When the reaction HCOOH* → COOH* + H* on Ru(10-15) precovered with 8.9 CO per nm² (1.35 nm² cell) is calculated with optB88-vdW//rev-vdW-DF2 (remark: not checked against measurements; the layer rearranges into a higher form than its reference, and a lower one may exist; the search may have missed a lower arrangement of the layer), the ΔE of reaction with adsorbates at infinite separation is -0.07 eV.

When the reaction Al(iPr-amd)Cl2* → Al(iPr-amd)Cl* + Cl* on Al/Cu-terminated θ-CuAl2(101) (iPr-amd: N,N'-diisopropylacetamidinate) is calculated with r2SCAN+rVV10//rev-vdW-DF2 (remark: this method puts whole depositions too far uphill), the ΔE of reaction with adsorbates at infinite separation is -0.41 eV.

We ran optB88-vdW//rev-vdW-DF2 on the reaction Sc(Me-amd)3* + H* → Sc(Me-amd)2* + HMe-amd* on Sc/Si-terminated ScSi(010) (axes c < a < b) (HMe-amd: N,N'-dimethylacetamidine, Me-amd: N,N'-dimethylacetamidinate) (remark: this method puts whole depositions too far uphill) and found that its ΔE of reaction with adsorbates at infinite separation is 0.56 eV.

We ran RPBE//rev-vdW-DF2 on the cyclo[C(CHCH$_{3}$)CHCHCHCH](a) → cyclo[C(CHCH$_{2}$)CHCHCHCH](a) + H(a) step on a NiAl(100) slab with Al termination (remark: not checked against measurements) and found that its ΔE of reaction with adsorbates at infinite separation is -0.23 eV.

We ran rev-vdW-DF2 on the reaction Zr(CH$_{3}$CH(CH$_{2}$)CH$_{3}$)I3* → ZrI$_{3}$* + CH$_{3}$CH(CH$_{2}$)CH$_{3}$* on Al-terminated D023-ZrAl$_{3}$(110) (remark: this method puts whole depositions too far uphill) and found that its ΔE of reaction with adsorbates at infinite separation is 0.17 eV.

When the reaction CHCCHCC* → CHCC* + CHC* on Al/Ir-terminated IrAl(110) precovered with 15.6 Al per nm² (1.02 nm² cell) is calculated with RPBE//rev-vdW-DF2 (remark: not checked against measurements; the surface itself rearranges; the products may have a lower form, or attract), the ΔE of reaction with adsorbates at infinite separation is 0.88 eV.

We ran r2SCAN+rVV10//rev-vdW-DF2 on the reaction NiCpN* → NiN* + (Cp)* on Al-terminated Ni2Al3(10-11) (remark: this method puts whole depositions too far uphill) and found that its ΔE of reaction with adsorbates at infinite separation is 0.88 eV.

When the reaction O-H* + SiMe3(NHSiMe3) + MeNH2 → O-SiMe3* + SiMe3(NH2) + MeNH2 (first ligand exchange) on SiO$_{2}$(101) (α-cristobalite, 4.9 single silanols/nm²) (cell area 1.63 nm²) is calculated with r2SCAN+rVV10 (remark: not checked against measurements; the by-product is still bonded), the ΔE (separated reactants → adsorbed products, before desorption) is -0.90 eV and the desorption energy of both gaseous products is 0.16 eV.

We ran RPBE//rev-vdW-DF2 on the reaction cyclo[CCCCHCHCH]* → CCHCHCHCC* on Rh(100) (remark: not checked against measurements) and found that its ΔE of reaction with adsorbates at infinite separation is -1.37 eV.

We ran r2SCAN+rVV10//rev-vdW-DF2 on the reaction SiH3CH3* → CH3* + SiH3* on Ru/Si-terminated CsCl-type RuSi(110) precovered with 7.2 Cl per nm² (supercell area of 0.97 nm²) (remark: not checked against measurements; the layer rearranges into a higher form than its reference, and a lower one may exist; the surface itself rearranges) and found that its ΔE of reaction with adsorbates at infinite separation is 0.62 eV.

We ran rev-vdW-DF2 on bond cleavage in HCHO* yielding HCO* and H* on the (111) facet of Ir after preadsorption of 1.9 C5H4Et per nm² (supercell area of 1.61 nm²) (remark: not checked against measurements) and found that its ΔE of reaction with adsorbates at infinite separation is -0.43 eV.

We ran r2SCAN+rVV10 on the ligand transfer O* + NbCl5 → O-NbCl4* + Cl*, which hands Cl to a top Y atom (originally bonded to 5 O) on clean (111) surface of bixbyite Y$_{2}$O$_{3}$ (1.94 nm² supercell) (remark: not checked against measurements; the ligand ends on another atom) and found that its ΔE from the separated reactants to the product is -4.32 eV and its reaction energy relative to the separated reactants, at the most favorable site found is -4.86 eV.